Simulation summary

HSE06 run on CdHgZn₈Se₆Te₄ (space group C2) finished: mixing energy relative to CdZn₄Se₃Te₂ and HgZn₄Se₃Te₂ in the Imm2 structure = -0.151 meV/atom